DFT results

Calculations on rubidium bromide in Fm-3m (fixed KBr cell) with GLLB-SC yield an electron band mass of 0.40 m0.
Calculations on AgCu3Au2Sn2 in Amm2 (fixed AgCu3Ni2Sn2 cell) with LDA yield a DOS within ~0.2 eV of E_F of 0.254 states/eV per atom.
With r²SCAN, we obtain for ScGa3O6 in Cm (remark: doubtful: it includes the strain energy of another functional's geometry) an E_form of -2.5 eV per atom.
Calculations on a sheet of GeSSe (on the lattice of HfSSe) with LDA (remark: doubtful) yield an electron affinity χ of 6.2 eV.